First-principles data

Mg2PtP (P63/mmc) was studied in DFT-PBEsol, where its net magnetic moment μ equals 0.00 μ_B/atom. Within DFT (r2SCAN), MnFeN₂ (P4/mmm) (remark: the magnetic order is undecided) is found to have a net magnetic moment μ of 0.01 μ_B/atom.